First-principles data

a-InGaZnO4, reaction Ga-O + HBr → Ga-Br + H-O of one molecule with one Ga-O bond, product end of the path, representative 1.84 Å Ga–O bond, Ga with 4 O, departing O with 2 Ga and 1 Zn at 118° and 122° to the bond | r2SCAN+rVV10 (remark: a learned potential made the glass; other bonds change too; the molecule falls apart with no barrier; the attacked bond doesn't fully break) | Bader charge of the attacked Ga: 1.83 e | Bader charge of the leaving O: -1.30 e | Bader charge of the molecule's Br: -0.56 e | Bader charge of the transferred H: 0.64 e